Computed values

With MACE-MPA-0 (machine-learned potential), we obtain for V substituting for W (site 2 of 3) in TiW3Al2C2 (P3m1) (1 in 12) an energy of substitution of -1.17 eV.
With PET-OMat-S+D3(BJ) (machine-learned potential), we obtain for Bi substituting for Si in TiSiO4 (F-43m) (1 in 4) an energy of substitution of 6.57 eV.
With revPBE+D3(BJ), we obtain for Sb substituting for Zn in Mg5ZnO6 (P2/m) (1 in 4) (remark: doubtful: it includes the strain energy of another functional's geometry) an energy of substitution of 5.20 eV.
Calculations on As substituting for S (site 1 of 3) in a sheet of TaSn2S3Se3 (1 in 9) with r²SCAN yield an energy of substitution of 1.63 eV.
With LDA, we obtain for O substituting for B in AlB2-type VB2 (P6/mmm) (1 in 16) (remark: doubtful: it includes the strain energy of another functional's geometry) an energy of substitution of 1.91 eV.
With GGA-PBE, we obtain for a Mo<sub>Ti</sub> center in TiNbH<sub>4</sub> (R-3m) (1 in 4) (remark: doubtful: it includes the strain energy of another functional's geometry) an energy of substitution of 1.51 eV.
With MACE-MPA-0 (machine-learned potential), we obtain for a Hf<sub>La</sub> center in A-type lanthanum oxide (1 in 12) an energy of substitution of 0.82 eV.
With GGA-PBE, we obtain for an Al<sub>Ga</sub> center in 2H-gallium arsenide (1 in 24) (remark: doubtful: it includes the strain energy of another functional's geometry) an energy of substitution of -0.31 eV.